Within r2SCAN+U shifted to the HSE06 gap, In3CrO6 in P21/c is found to have a refractive index at 589 nm (at 20° from c) of 2.16, a refractive index at 589 nm (at 14° from a) of 2.18 and a refractive index at 589 nm (along b) of 2.20. Within r2SCAN shifted to the HSE06 gap, RuS3O9 in Cc, no. 9 is found to have a refractive index at 589 nm (at 11° from c) of 1.87, a refractive index at 589 nm (along b) of 1.93 and a refractive index at 589 nm (at 51° from a) of 2.38. LuBiCd2O6 in R-3, no. 148 was studied in r2SCAN shifted to the HSE06 gap, where its refractive index at 589 nm (across c) equals 2.27 and its refractive index at 589 nm (along c) equals 2.25. K2CrOF5 in Cmcm, no. 63 was studied in r2SCAN+U shifted to the HSE06 gap, where its refractive index at 589 nm (along a) equals 1.53, its refractive index at 589 nm (along b) equals 1.76 and its refractive index at 589 nm (along c) equals 1.54. Cs4Al2S5 in P-1, no. 2 was studied in r2SCAN+rVV10 shifted to the HSE06 gap, where its refractive index at 589 nm (at 38° from b) equals 1.95, its refractive index at 589 nm (at 29° from a) equals 1.97 and its refractive index at 589 nm (at 39° from c) equals 2.01. Within r2SCAN shifted to the HSE06 gap, RbTlPbO3 in P21/m, no. 11 is found to have a refractive index at 589 nm (at 40° from a) of 2.07, a refractive index at 589 nm (at 45° from c) of 2.30 and a refractive index at 589 nm (along b) of 2.36. Ca5Al2P6 in Pbam, no. 55 was studied in r2SCAN shifted to the HSE06 gap, where its refractive index at 589 nm (along a) equals 3.17, its refractive index at 589 nm (along b) equals 3.61 and its refractive index at 589 nm (along c) equals 3.11. Within r2SCAN+rVV10 shifted to the HSE06 gap, CsYCd2Br8 in C2/m, no. 12 is found to have a refractive index at 589 nm (along b) of 1.85, a refractive index at 589 nm (at 23° from a) of 1.87 and a refractive index at 589 nm (at 12° from c) of 1.91. Ba2SmMoO6 in P-1, no. 2 was studied in r2SCAN+U shifted to the HSE06 gap, where its refractive index at 589 nm (at 31° from a) equals 2.26, its refractive index at 589 nm (at 60° from a) equals 2.27 and its refractive index at 589 nm (at 13° from b) equals 2.31. Within r2SCAN+rVV10 shifted to the HSE06 gap, Rb2SnSe2S in P-1 is found to have a refractive index at 589 nm (at 9° from a) of 2.02, a refractive index at 589 nm (at 30° from c) of 2.17 and a refractive index at 589 nm (at 35° from b) of 2.26. Within r2SCAN+rVV10 shifted to the HSE06 gap, Ca(SeH)I in P63mc, no. 186 is found to have a refractive index at 589 nm (across c) of 1.99 and a refractive index at 589 nm (along c) of 1.98. CdC5ONH5Cl2 in C2/c was studied in r2SCAN+rVV10 shifted to the HSE06 gap, where its refractive index at 589 nm (at 22° from a) equals 1.65, its refractive index at 589 nm (at 15° from c) equals 1.85 and its refractive index at 589 nm (along b) equals 1.97. Within r2SCAN+rVV10 shifted to the HSE06 gap, C4H14MgN2O10P2 in P21 is found to have a refractive index at 589 nm (along a) of 1.55, a refractive index at 589 nm (along b) of 1.60 and a refractive index at 589 nm (along c) of 1.66. Within r2SCAN shifted to the HSE06 gap+SOC, Bi3GaO6 in P21/c, no. 14 is found to have a refractive index at 589 nm (at 46° from c) of 2.80, a refractive index at 589 nm (at 13° from a) of 2.82 and a refractive index at 589 nm (along b) of 2.82. Within r2SCAN+rVV10 shifted to the HSE06 gap, RbSnCl2F in P21/m, no. 11 is found to have a refractive index at 589 nm (at 39° from c) of 1.84, a refractive index at 589 nm (at 22° from a) of 1.98 and a refractive index at 589 nm (along b) of 2.09. Within r2SCAN shifted to the HSE06 gap, KNbWO6 in Ima2 is found to have a refractive index at 589 nm (along a) of 2.16, a refractive index at 589 nm (along b) of 2.12 and a refractive index at 589 nm (along c) of 2.03. Rb3H2I in P-3m1, no. 164 was studied in r2SCAN+rVV10 shifted to the HSE06 gap, where its refractive index at 589 nm (across c) equals 1.70 and its refractive index at 589 nm (along c) equals 1.73. Within r2SCAN shifted to the HSE06 gap, NaAg3F4 in Pmmn is found to have a refractive index at 589 nm (along a) of 1.78, a refractive index at 589 nm (along b) of 1.77 and a refractive index at 589 nm (along c) of 1.73. GaAsS4 in P21/c, no. 14 was studied in r2SCAN+rVV10 shifted to the HSE06 gap, where its refractive index at 589 nm (at 63° from c) equals 2.37, its refractive index at 589 nm (along b) equals 2.45 and its refractive index at 589 nm (at 19° from a) equals 2.54. Within r2SCAN+rVV10 shifted to the HSE06 gap, PuH2Cl in R-3m, no. 166 is found to have a refractive index at 589 nm (across c) of 2.23 and a refractive index at 589 nm (along c) of 2.05. CaLu2S4 in Pnma was studied in r2SCAN shifted to the HSE06 gap, where its refractive index at 589 nm (along a) equals 2.51, its refractive index at 589 nm (along b) equals 2.55 and its refractive index at 589 nm (along c) equals 2.44. T-gadolinium tantalate was studied in r2SCAN shifted to the HSE06 gap, where its refractive index at 589 nm (across c) equals 2.09 and its refractive index at 589 nm (along c) equals 2.03. Within r2SCAN+U+rVV10 shifted to the HSE06 gap, MoO(PO4) in P4/n, no. 85 is found to have a refractive index at 589 nm (across c) of 2.08 and a refractive index at 589 nm (along c) of 2.20. RaPa2S6 in P-31m, no. 162 was studied in r2SCAN+rVV10 shifted to the HSE06 gap, where its refractive index at 589 nm (across c) equals 2.63 and its refractive index at 589 nm (along c) equals 2.37. PbVTeO6 in P-31c, no. 163 was studied in r2SCAN shifted to the HSE06 gap, where its refractive index at 589 nm (across c) equals 2.22 and its refractive index at 589 nm (along c) equals 2.14. Within r2SCAN+rVV10 shifted to the HSE06 gap, C4H4B2N20 in P-1, no. 2 is found to have a refractive index at 589 nm (at 37° from b) of 1.84, a refractive index at 589 nm (nearly perpendicular to the bc plane) of 1.96 and a refractive index at 589 nm (at 13° from c) of 2.02. Within r2SCAN+U+rVV10 shifted to the HSE06 gap, PbMnIn2I6 in R3, no. 146 is found to have a refractive index at 589 nm (across c) of 2.65 and a refractive index at 589 nm (along c) of 2.56. MgTaF6 in C2/m, no. 12 was studied in r2SCAN shifted to the HSE06 gap, where its refractive index at 589 nm (nearly perpendicular to the bc plane) equals 1.47, its refractive index at 589 nm (at 4° from c) equals 1.48 and its refractive index at 589 nm (along b) equals 1.48. Within r2SCAN+rVV10 shifted to the HSE06 gap, AgPuI4 in P2/m, no. 10 is found to have a refractive index at 589 nm (at 26° from a) of 2.22, a refractive index at 589 nm (at 24° from c) of 2.24 and a refractive index at 589 nm (along b) of 2.30. Within r2SCAN shifted to the HSE06 gap, CuCNH2S2 in P212121, no. 19 is found to have a refractive index at 589 nm (along a) of 2.69, a refractive index at 589 nm (along b) of 2.14 and a refractive index at 589 nm (along c) of 2.49. Within r2SCAN shifted to the HSE06 gap, Ca2C3 in Fdd2, no. 43 is found to have a refractive index at 589 nm (along a) of 4.50, a refractive index at 589 nm (along b) of 2.49 and a refractive index at 589 nm (along c) of 2.35. BaMg2(PO4)2 in P-3, no. 147 was studied in r2SCAN shifted to the HSE06 gap, where its refractive index at 589 nm (across c) equals 1.54 and its refractive index at 589 nm (along c) equals 1.55.